Computed values

According to r2SCAN, the actinium silicide AcSi$_{3}$ (#194) has a shear modulus of 46 GPa and a Young's modulus of 115 GPa.
At the r2SCAN level, FeCo$_{6}$ intermetallic (#12) shows a shear modulus of 108 GPa and a Young's modulus of 276 GPa.
According to r2SCAN+U, ZrV3O9 (Cc) has a shear modulus of 24 GPa and a Young's modulus of 59 GPa.
At the r2SCAN+rVV10 level, the yttrium nickel antimonide Y$_{3}$Ni$_{3}$Sb$_{4}$ (#220) shows a shear modulus of 38 GPa and a Young's modulus of 99 GPa.
According to r2SCAN, CaZn2O3 (Cmc21) has a shear modulus of 29 GPa and a Young's modulus of 81 GPa.
At the r2SCAN level, CaFe4Sb12 (Im-3) shows a shear modulus of 55 GPa and a Young's modulus of 132 GPa.
At the r2SCAN level, C15 GdRh$_{2}$ shows a shear modulus of 62 GPa and a Young's modulus of 165 GPa.
At the r2SCAN level, TmRu2 (P63/mmc) shows a shear modulus of 45 GPa and a Young's modulus of 125 GPa.
According to r2SCAN, the calcium protactinium fluoride CaPaF$_{6}$ (#225) has a shear modulus of 21 GPa and a Young's modulus of 56 GPa.
According to r2SCAN, the rubidium scandium oxide Rb$_{2}$Sc$_{4}$O$_{7}$ (#162) has a shear modulus of 52 GPa and a Young's modulus of 134 GPa.
According to r2SCAN, CdAlSbS (#31) has a shear modulus of 24 GPa and a Young's modulus of 63 GPa.
According to r2SCAN, Ag$_{2}$CdZn$_{3}$In$_{2}$S$_{8}$ (#1) has a shear modulus of 21 GPa and a Young's modulus of 58 GPa.